{"compound": "orthorhombic Mg2LaY2", "space_group": "Cmcm", "system": "(001) surface, 5.5 Å thick", "method": "hybrid DFT (HSE06)", "work function [eV]": 3.31}
{"compound": "Zr3PdCu2Al3", "space_group": "P-62m", "method": "DFT (r2SCAN)", "near-Fermi-level density of states (DOS, window half-width ≈ 0.4 eV) [states/eV per atom]": 0.504}
{"compound": "tetragonal Fe6GeSi", "space_group": "P4/mmm", "system": "neutral carbon at an interstitial site, cell size N_atoms = 32", "method": "DFT (LDA)", "near-Fermi-level density of states (DOS, window half-width ≈ 0.4 eV) [states/eV per atom]": 1.282, "degree of spin polarisation around EF [%]": -44.03, "total magnetization of the cell [μB]": 36.34, "maximum site-projected spin moment [μB]": 1.942}
{"compound": "monoclinic Ge3BiGaTe6", "space_group": "Cm", "system": "neutral germanium vacancy defect (site 2 of 3), pure-element reservoirs, 33-atom supercell", "method": "r2SCAN+rVV10", "formation enthalpy [eV]": 0.79}
{"compound": "orthorhombic TaNi2Te2", "space_group": "Pnma", "system": "2D form, 1 ML", "method": "DFT (LDA)", "work function [eV]": 4.52}
{"compound": "tetragonal YCo4Sn2Ge4", "space_group": "I-42m", "system": "(001) surface, 12.5 Å thick", "method": "hybrid DFT (HSE06)", "work function [eV]": 4.76}
{"compound": "orthorhombic V5Cu", "space_group": "Cmmm", "system": "(010) surface, 12.0 Å thick", "method": "DFT-PBEsol", "work function [eV]": 4.87}
{"compound": "tetragonal ZrNi2Si2", "space_group": "I4/mmm", "system": "gold replacing silicon, 1/10 substitution", "method": "hybrid DFT (HSE06)", "near-Fermi-level density of states (DOS, window half-width ≈ 0.4 eV) [states/eV per atom]": 0.436}
{"compound": "tetragonal Nb4Ru5Zn", "space_group": "P4/mmm", "system": "(110) surface, 6.7 Å thick", "method": "vdW-DF2", "work function [eV]": 4.79}
{"compound": "monoclinic In2Ga3As4Sb", "space_group": "Cm", "system": "neutral copper at an interstitial site, pure-element reservoirs, 30-atom supercell", "method": "DFT (r2SCAN)", "formation enthalpy [eV]": 1.85}
{"compound": "ZnWO4", "system": "(001) thin film, ~8 Å thick ({101} of the parent tetragonal lattice), outermost O replaced by S", "method": "HSE12", "calculated minimum direct band gap [eV]": 2.427}
{"compound": "tetragonal LaY2Sc2", "space_group": "P4/mbm", "method": "hybrid DFT (HSE06)", "calculated electronic band gap [eV]": 0.00}
{"compound": "tetragonal SrPd4Bi2", "space_group": "I4/mcm", "method": "hybrid DFT (HSE06)", "near-Fermi-level density of states (DOS, window half-width ≈ 0.4 eV) [states/eV per atom]": 0.425}
{"compound": "La3Ag2Zn", "system": "(110) film, about 11 Å thick ({110} on the underlying cubic axes), with Y for the outermost La", "method": "vdW-DF2", "near-Fermi-level density of states (DOS, window half-width ≈ 0.2 eV) [states/eV per atom]": 1.140}
{"compound": "tetragonal MgSe", "space_group": "P42/mnm", "system": "bismuth replacing selenium, 1/16 substitution", "method": "DFT-PBEsol", "total magnetization of the cell [μB]": 1, "maximum site-projected spin moment [μB]": 0.315}
{"compound": "GeSi3", "space_group": "Pmmn", "system": "(001) surface, 10.9 Å film, hydrogen-capped", "method": "DFT-PBEsol", "remark": "doubtful: the cell's symmetry or starting geometry may have kept it from a lower structure", "surface energy referenced to the bulk and molecular H2 [J/m^2]": 0.556}
{"compound": "rhombohedral LiSbO3", "space_group": "R-3c", "system": "(11-20) surface, 5.2 Å thick", "method": "hybrid DFT (HSE06)", "calculated minimum direct band gap [eV]": 3.263}
{"compound": "In2PAs", "space_group": "Pmm2", "system": "neutral In vacancy (site 3 of 5), 32-atom cell", "method": "DFT (r2SCAN)", "average outward displacement of the defect's nearest neighbors [angstrom]": -0.222, "maximum host-atom displacement [angstrom]": 0.429}
{"compound": "Sr3In4Ge2", "space_group": "C2/m", "system": "(110) surface, 4.3 Å film", "method": "hybrid DFT (HSE06)", "remark": "doubtful: it includes the strain energy of another functional's geometry", "specific surface energy [J/m^2]": 0.66}
{"compound": "MnAl", "space_group": "Pm-3m", "lab value": "MnAl (τ, P4/mmm): ordered moment = 1.94 μB (for Mn)", "method": "DFT (r2SCAN)", "near-Fermi-level density of states (DOS, window half-width ≈ 0.4 eV) [states/eV per atom]": 0.508, "degree of spin polarisation around EF [%]": -39.07, "maximum site-projected spin moment [μB]": 3.377}
{"compound": "trigonal BaScIrO6", "space_group": "P312", "system": "neutral lithium at an interstitial site, cell size N_atoms = 27", "method": "DFT (LDA)", "maximum site-projected spin moment [μB]": 0.001}
{"compound": "tetragonal Fe2Ir3Zn", "space_group": "P4/mmm", "method": "MACE-MPA-0 (machine-learned potential)", "cell volume per atom [Å3/atom]": 13.7}
{"compound": "Co3PtAl4", "space_group": "P4/mmm", "method": "BEEF-vdW", "near-Fermi-level density of states (DOS, window half-width ≈ 0.4 eV) [states/eV per atom]": 0.486}
{"compound": "rhombohedral SrZn2In", "space_group": "R3m", "method": "r2SCAN+D3(BJ)-ATM", "near-Fermi-level density of states (DOS, window half-width ≈ 0.4 eV) [states/eV per atom]": 0.436}